First-principles data

bare W(110) surface, diethyl sulfide adsorbed, surface cell area 1.13 nm² by rev-vdW-DF2//r2SCAN+rVV10 (remark: this method missed its lab check on desorption) => molecular adsorption energy, E(surface + molecule) − E(surface) − E(molecule) -2.16 eV
TiN(111) capped by 1 ML O in the next-layer N positions, with one in three O bearing H, tricarbonyl(1,3-cyclohexadiene)ruthenium adsorbed, surface cell area 0.93 nm² by rev-vdW-DF2//r2SCAN+rVV10 (remark: not checked against measurements) => molecular adsorption energy, E(surface + molecule) − E(surface) − E(molecule) -0.74 eV
amorphous Si3N4 with 4.3 NH2 and 4.3 NH per nm², H2 adsorbed on a full inhibitor layer of 1,2,4-triazole (bound by triazole + NH2* → C2H2N3* + NH3; 3.4 per nm²), 1.16 nm² cell by r2SCAN+rVV10 (remark: this method missed its lab check on layers' densities and losses; one patch of a glass that a learned potential made; the slab has a lower form) => molecular adsorption energy, E(surface + molecule) − E(surface) − E(molecule) -0.11 eV
α-cristobalite SiO2(101) with 4.9 single silanols per nm², bis(ethylcyclopentadienyl)ruthenium adsorbed on a full inhibitor layer of (dimethylamino)trimethylsilane (bound by SiMe3(NMe2) + H* → SiC3H9* + C2H7N; 2.5 per nm²), less one molecule per cell,, 1.63 nm² cell by r2SCAN+rVV10 (remark: not checked against measurements) => molecular adsorption energy, E(surface + molecule) − E(surface) − E(molecule) -0.85 eV